Within r2SCAN+U+rVV10, NiNbF$_{8}$ in No. 1 is found to have an atomic volume of 12.8 A^3/atom. Within r2SCAN+DMFT at 600 K with a fixed double counting, paramagnetic, Li$_{4}$Ba$_{2}$Fe$_{2}$Al$_{2}$As$_{5}$P in No. 25 (double counting: fixed, bands: r2scan, kelvin: 600) is found to have a gap in the paramagnetic DMFT spectral function of 0.0 eV, a largest dynamically screened local magnetic moment along a single axis in the paramagnetic phase (DMFT) of 0.80 μ_B and a max. local √⟨m_z²⟩ (DMFT) of 2.02 μ_B. Within r²SCAN, a (100)-oriented Na$_{5}$Ni$_{5}$Al$_{8}$O$_{24}$ surface in No. 38 is found to have a surface energy per unit area of 0.44 J/m^2. Fe$_{2}$Ni$_{3}$Si in No. 194 was studied in a learned potential, on a structure that the potential relaxed and DFT didn't, where its MLIP-relaxed volume (no DFT relaxation) equals 11.40 A^3/atom, its E$_{f}$ (MLIP energy and geometry, not DFT-relaxed) equals -0.200 eV atom⁻¹ and its ΔE$_{MLIP}$ vs. competing phases (MLIP-relaxed, not DFT-relaxed) equals 104 meV atom⁻¹.